First-principles data

With r2SCAN meta-GGA, we obtain for rhombohedral magnesium tin selenide (MgSn4Se5) (R-3m, no. 166) an a-axis length of 4.185 Å, a c-axis lattice parameter of 51.58 Å, a density of 5.691 g/cc, a mean NN distance of 2.941 Å, a shortest bond length from Sn to its first coordination sphere of 2.989 Å and a first-shell Sn bond distance (max.) of 3.034 Å.
Calculations on orthorhombic Ba4Pt2ZnCuSb4 (Imm2, no. 44) (-3% uniaxial strain along [001]) with r2SCAN meta-GGA yield an a-axis length of 4.679 Å, a cell length b of 19.70 Å, a c-axis lattice parameter of 7.739 Å, a density of 7.240 g/cc, a mean NN distance of 2.877 Å and a shortest bond length from Sb to its first coordination sphere of 2.586 Å.
With r2SCAN meta-GGA, we obtain for Au3Cu (Pm-3m) (-1.5% uniaxial strain along [111]) an a-axis length of 4.008 Å, a density of 16.89 g/cc, a mean NN distance of 2.814 Å, a shortest bond length from Au to its first coordination sphere of 2.814 Å, a first-shell Au bond distance (max.) of 2.854 Å and an average lateral strain of 0.622 %. Measurements on unstrained Au3Cu (cP4, Pm-3m) find a = 3.985 Å.
With r2SCAN meta-GGA, we obtain for cubic boron nitride an a-axis length of 3.610 Å, a density of 3.505 g/cc, a mean NN distance of 1.563 Å, a shortest bond length from B to its first coordination sphere of 1.563 Å and a first-shell B bond distance (max.) of 1.563 Å. Experimentally, BN (F-43m) has a = 3.615 Å (cubic (fcc)) and a density of 3.487 g/cm³ (c-BN, 298 K).
Calculations on Lu2CrAuC (P4/mmm) (at 4 GPa) with r2SCAN meta-GGA yield an a-axis length of 4.758 Å, a c-axis lattice parameter of 3.829 Å, a density of 11.70 g/cc, a mean NN distance of 2.328 Å and an average distance from the Lu site to its 2 nearest neighbors of 2.379 Å.
With r2SCAN meta-GGA, we obtain for trigonal Mg3Zn3Se5Te (P3m1, no. 156) an a-axis length of 4.162 Å, a c-axis lattice parameter of 20.40 Å, a density of 4.295 g/cc and a mean NN distance of 2.516 Å.
With r2SCAN meta-GGA, we obtain for Be2CdZnTe4 (P3m1) an a-axis length of 4.210 Å, a c-axis lattice parameter of 14.13 Å, a density of 5.407 g/cc and a mean NN distance of 2.545 Å.
Calculations on tetragonal gallium aluminum nitride (GaAl4N5) (I4/m, no. 87) (at 16 GPa) with r2SCAN meta-GGA yield an a-axis length of 6.333 Å, a c-axis lattice parameter of 4.002 Å, a density of 5.124 g/cc, a mean NN distance of 1.974 Å, a shortest bond length from Ga to its first coordination sphere of 2.001 Å and a first-shell Ga bond distance (max.) of 2.045 Å.
With r2SCAN meta-GGA, we obtain for tetragonal silver zinc lead sulfide (Ag2ZnPbS4) (I-4, no. 82) an a-axis length of 5.838 Å, a c-axis lattice parameter of 11.13 Å, a density of 5.396 g/cc, a mean NN distance of 2.414 Å, a shortest bond length from Ag to its first coordination sphere of 2.544 Å and a first-shell Ag bond distance (max.) of 2.547 Å.
With r2SCAN meta-GGA, we obtain for rhombohedral MgLu2GeO6 (R3, no. 146) (-1.2% biaxial strain in the (0001) plane) an a-axis length of 5.265 Å, a c-axis lattice parameter of 13.66 Å, a density of 8.249 g/cc, a mean NN distance of 1.962 Å, a shortest bond length from O to its first coordination sphere of 1.872 Å and a first-shell O bond distance (max.) of 2.307 Å.
With r²SCAN+D3(BJ), we obtain for rhombohedral Ca3Sb2S4Te2 (R-3m, no. 166) (-1.5% biaxial strain in the (0001) plane) an a-axis length of 4.015 Å, a c-axis lattice parameter of 60.66 Å, a density of 4.395 g/cc, a mean NN distance of 2.864 Å, a shortest bond length from Ca to its first coordination sphere of 2.822 Å and a first-shell Ca bond distance (max.) of 2.834 Å.
Calculations on AlB2N3 (Cm) (-3% uniaxial strain along [100]) with r²SCAN+rVV10 yield an a-axis length of 5.556 Å, a cell length b of 2.634 Å, a c-axis lattice parameter of 7.031 Å, a density of 3.000 g/cc, a mean NN distance of 1.534 Å and a shortest bond length from Al to its first coordination sphere of 1.823 Å.
With r2SCAN meta-GGA, we obtain for orthorhombic GaIn4P2As3 (Imm2, no. 44) (+3% biaxial strain in the (001) plane) an a-axis length of 4.315 Å, a cell length b of 4.325 Å, a c-axis lattice parameter of 28.82 Å, a density of 5.038 g/cc, a mean NN distance of 2.575 Å and a shortest bond length from Ga to its first coordination sphere of 2.476 Å.
Calculations on Zn4S3Se (P-4m2) with r2SCAN meta-GGA yield an a-axis length of 3.861 Å, a c-axis lattice parameter of 10.91 Å, a density of 4.460 g/cc, a mean NN distance of 2.353 Å, a shortest bond length from S to its first coordination sphere of 2.342 Å and a first-shell S bond distance (max.) of 2.343 Å.
With r²SCAN+rVV10, we obtain for α-lead(II) oxide (+3% biaxial strain in the (110) plane) an a-axis length of 4.029 Å, a c-axis lattice parameter of 5.162 Å, a density of 8.854 g/cc, a mean NN distance of 2.330 Å, a shortest bond length from O to its first coordination sphere of 2.330 Å and a first-shell O bond distance (max.) of 2.330 Å. In the lab, unstrained PbO (litharge, P4/nmm) shows a density of 9.36 g/cm³. In the lab, unstrained PbO (red, tetragonal, P4/nmm) shows a = 3.99 Å (X-ray diffraction).
With r2SCAN meta-GGA, we obtain for orthorhombic cesium mercury indium selenide (CsHg2InSe4) (I222, no. 23) an a-axis length of 6.902 Å, a cell length b of 8.570 Å, a c-axis lattice parameter of 9.400 Å, a density of 5.763 g/cc and a mean NN distance of 2.649 Å.